Calculated properties

## ordered Mg$_{0.25}$Cd$_{0.25}$Hg$_{0.5}$Se in Cm, monoclinic
MACE-MPA-0 (machine-learned potential) results
ΔH$_{f}$: -0.57 eV/atom

## NbHf$_{3}$C$_{2}$Si$_{2}$ in P3m1, trigonal
LDA results
remark: doubtful: it includes the strain energy of another functional's geometry
ΔH$_{f}$: -0.80 eV/atom